First-principles data

formula; space group; case; method; result
AuLaCaGe; F-43m; neutral B_i, 32 atoms per supercell; OFR2; electronic density of states near the Fermi level (within about 0.4 eV) 0.381 states/eV per atom
Pd2Ta; Immm; -; r2SCAN; electronic density of states near the Fermi level (within about 0.4 eV) 0.558 states/eV per atom
Ba2Pd4SbBi3; C222; -; MS-B86bl; electronic density of states near the Fermi level (within about 0.4 eV) 0.505 states/eV per atom
SrRuO3; I4/mcm; Y substituting for Ru, 1 in 8; r2SCAN; "electronic density of states near the Fermi level (within about 0.4 eV) 0.218 states/eV per atom; spin polarization near the Fermi level -80.66 %; cell spin magnetic moment 15 μ_B; largest local spin magnetic moment μ_spin 1.495 μ_B"
Mo15Ta; Pm-3m; -; HSE06; electronic density of states near the Fermi level (within about 0.4 eV) 0.426 states/eV per atom
La4PoTe3; Pm-3m; neutral Vac_Te, 32 atoms per supercell; r2SCAN; electronic density of states near the Fermi level (within about 0.4 eV) 0.737 states/eV per atom
Ni2PdSc; P4/mmm; -; r2SCAN; "electronic density of states near the Fermi level (within about 0.4 eV) 0.617 states/eV per atom; largest local spin magnetic moment μ_spin 0.373 μ_B"
HfZrN2; P-6m2; neutral N vacancy, 48-atom cell; HISS; electronic density of states near the Fermi level (within about 0.4 eV) 0.217 states/eV per atom